{"compound": "ordered Cd0.75Zn0.25Se0.5Te0.5", "space_group": "P3m1, No. 156", "method": "SevenNet-0 (machine-learned potential)", "remark": "without LO-TO splitting", "top zone-centre optical mode [1/cm]": 193}